First-principles data

| formula | symmetry | theory | mean atomic volume [Å^3/atom] |
|---|---|---|---|
| CdZnIn4O8 | R3m | r2SCAN | 13.3 |